DFT results

Fe in an interstitial position in TaZn2N3 in Cmc2_1 was studied in r²SCAN, against HSE06's band edges, where its donor CTL below the CB minimum equals 1.00 eV, its EA − EV equals 3.31 eV and its ionisation energy of the defect's deepest level with respect to the closer band edge equals 1.72 eV.
Within r²SCAN+rVV10, against HSE06's band edges, a Si-on-As substitution in AsS2 in P2_1 is found to have a donor CTL below the CB minimum of 1.14 eV, an EA − EV of 0.92 eV and an ionisation energy of the defect's deepest level with respect to the closer band edge of 0.92 eV.
Within r²SCAN, against HSE06's band edges, C in an interstitial position in SnCdCu2Se2S2 in C2 is found to have a donor CTL below the CB minimum of 0.71 eV and an ionisation energy of the defect's deepest level with respect to the closer band edge of 0.15 eV.
Within r²SCAN, against HSE06's band edges, a vacancy on the Zn sublattice in chalcopyrite ZnGeP2 in I-42d is found to have a donor CTL below the CB minimum of 1.52 eV, an EA − EV of 0.37 eV and an ionisation energy of the defect's deepest level with respect to the closer band edge of 0.37 eV.
Within r²SCAN+rVV10, against HSE06's band edges, a vanadium-on-In substitution in InHg2AgS4 in Cm is found to have a donor CTL below the CB minimum of 0.29 eV, an ionisation energy of the defect's deepest level with respect to the closer band edge of 0.29 eV, a defect emission peak energy of 0.18 eV and a classical capture barrier of 0.04 eV.
Within r²SCAN, against HSE06's band edges, Ni in an interstitial position in ZnCdSi2P4 in I-4 is found to have a donor CTL below the CB minimum of 1.68 eV and an ionisation energy of the defect's deepest level with respect to the closer band edge of 0.45 eV.
A Cr-on-Cu substitution in HgCu2GeTeS3 in Cm was studied in r²SCAN, against HSE06's band edges, where its donor CTL below the CB minimum equals 0.11 eV and its ionisation energy of the defect's deepest level with respect to the closer band edge equals 0.11 eV.
Interstitial H in MgSc2O4 in Fd-3m was studied in r²SCAN, against HSE06's band edges, where its donor CTL below the CB minimum equals 1.31 eV, its EA − EV equals 4.42 eV, its ionisation energy of the defect's deepest level with respect to the closer band edge equals 1.31 eV and its formation energy of interstitial H⁺ with the Fermi level at the valence band maximum (H2 gas reference) equals -1.74 eV.
Na on Y's site in YWN3 in C2/c was studied in r²SCAN, against HSE06's band edges, where its donor CTL below the CB minimum equals 2.44 eV, its EA − EV equals 0.93 eV and its ionisation energy of the defect's deepest level with respect to the closer band edge equals 0.93 eV.
Interstitial Na in monoclinic HfO2 in P21/c was studied in r²SCAN, against HSE06's band edges, where its donor CTL below the CB minimum equals 0.54 eV and its ionisation energy of the defect's deepest level with respect to the closer band edge equals 0.54 eV.
An Au-on-Ga substitution in monoclinic Ga2O3 was studied in r²SCAN, against HSE06's band edges, where its donor CTL below the CB minimum equals 1.93 eV, its EA − EV equals 3.26 eV and its ionisation energy of the defect's deepest level with respect to the closer band edge equals 1.93 eV.
H in an interstitial position in GaCuOS in P2_1/c was studied in r²SCAN, against HSE06's band edges, where its donor CTL below the CB minimum equals 0.44 eV, its ionisation energy of the defect's deepest level with respect to the closer band edge equals 0.44 eV, its EA − EV equals 0.90 eV and its defect formation energy of interstitial hydrogen in the +1 charge state for EF at the top of the valence band equals 0.81 eV.